Computed values

DFT (r2SCAN) run on Ni8N (nickel nitride) (space group #225), (111)-oriented surface, t_film = 12.3 Å finished: WF = 5.14 eV
DFT-PBEsol run on CaCu2Si (calcium copper silicide) (space group #166), (11-20)-oriented surface, t_film = 4.1 Å finished: WF = 3.85 eV
DFT (r2SCAN) run on Sc6AsS5 (space group #12), (010)-oriented surface, t_film = 5.5 Å finished: WF = 2.72 eV
PBEsol+U run on AlB2-type GdB2, (11-20)-oriented surface, t_film = 8.2 Å finished: WF = 2.94 eV
r²SCAN+rVV10 run on MgRh2Si (space group Cmcm), (001) surface, 7.0 Å film finished: WF = 3.99 eV
DFT-PBEsol run on La-Co-Al compound LaCoAl (space group #12), (010)-oriented surface, t_film = 8.9 Å finished: WF = 3.50 eV
DFT (r2SCAN) run on TaNb4Se2S2 (space group #12), (001)-oriented surface, t_film = 13.9 Å finished: WF = 4.13 eV
DFT-PBEsol run on Ta-V-W compound Ta3VW4 (space group #123), (110)-oriented surface, t_film = 6.7 Å finished: WF = 4.83 eV
hybrid DFT (HSE06) run on InSe2 (indium selenide), point defect Se_In^0 in a sheet, 24-atom supercell (remark: doubtful) finished: WF = 6.01 eV
DFT-PBEsol run on Mo-Co compound MoCo2 (space group #194), (10-10)-oriented surface, t_film = 12.0 Å finished: WF = 4.51 eV
optB88-vdW run on BaIr2As2 (barium iridium arsenide) (space group #139), (100)-oriented surface, t_film = 8.1 Å (remark: doubtful) finished: WF = 3.24 eV
r²SCAN+SOC run on Ba-Pt-Al compound BaPt2Al2 (space group #129), (100)-oriented surface, t_film = 11.1 Å finished: WF = 3.30 eV
optB88-vdW run on V-Rh compound VRh5, (010)-cut slab, ca. 11 Å thick, outermost rhodium exchanged for iridium finished: WF = 5.48 eV
DFT (LDA) run on RuB, (11-20) film, about 7 Å thick, with Os for the outermost Ru finished: WF = 5.21 eV
DFT-PBEsol run on Ti-Ru compound TiRu, (110)-cut slab, ca. 9 Å thick, outermost titanium exchanged for tantalum finished: WF = 4.78 eV
DFT (r2SCAN) run on Ta-Nb-W compound Ta2NbW3 (space group #65), (010)-oriented surface, t_film = 13.6 Å finished: WF = 4.76 eV
DFT (r2SCAN) run on Ge4C (space group #166), (11-20)-oriented surface, t_film = 7.4 Å finished: WF = 4.76 eV
DFT-PBEsol run on V-W-Fe compound V2WFe (space group #225), (110)-oriented surface, t_film = 4.2 Å finished: WF = 4.59 eV
hybrid DFT (HSE06) run on Pt-Cu compound Pt3Cu4 (space group #139), (100)-oriented surface, t_film = 5.5 Å (remark: doubtful) finished: WF = 5.50 eV
DFT-PBEsol run on Sc-Zr-Rh compound Sc5ZrRh6 (space group #65), (010)-oriented surface, t_film = 13.5 Å finished: WF = 3.96 eV
hybrid DFT (HSE06) run on La2Zn2In (space group P4/mbm), (100) surface, 10.8 Å film finished: WF = 2.74 eV
DFT-PBEsol run on MgPt3 (space group Pm-3m), (111) surface, 11.3 Å film finished: WF = 4.94 eV
DFT (r2SCAN) run on MgSc2B6 (magnesium scandium boride) (space group #191), (10-10)-oriented surface, t_film = 9.3 Å finished: WF = 3.84 eV
DFT (r2SCAN) run on YRhNiB2C (space group #119), (100)-oriented surface, t_film = 5.4 Å finished: WF = 4.08 eV